a-Al2O3 (7.2 OH/nm²), full inhibitor layer of tris(dimethylamino)(methyl)silane (bound by SiMe(NMe2)3 + H* → SiC5H15N2* + C2H7N), supercell area 1.11 nm², surface density 1.8 molecules per nm²
functional: r²SCAN+rVV10
remark: one patch of a glass that a learned potential made; the full layer is bonded otherwise than a lone molecule; the slab has a lower form
diameter of the largest hole left once the weakest-bound molecule is removed: 6.2 Å
fractional coverage based on van der Waals radii: 0.80
diameter of the largest gap in the layer: 2.5 Å
mean top-atom height of the adsorbed molecules above the surface: 4.2 Å